gaseous WMe6, name: hexamethyltungsten | binary-encounter-Bethe (BEB) theory on G0W0 levels//ωB97X-D3(BJ) (remark: not checked against measurements) | total ionisation cross section σ_ion for 10 eV electrons 0.304 Å² | total ionisation cross section σ_ion for 12 eV electrons 1.50 Å² | total ionisation cross section σ_ion for 15 eV electrons 4.77 Å² | total ionisation cross section σ_ion for 20 eV electrons 11.3 Å² | total ionisation cross section σ_ion for 30 eV electrons 20.0 Å² | total ionisation cross section σ_ion for 50 eV electrons 26.2 Å²